Calculated properties

MACE-MPA-0 (machine-learned potential) predicts that tetragonal TiPt7 in I4/mmm has a formation energy from the elements of -0.48 eV atom⁻¹.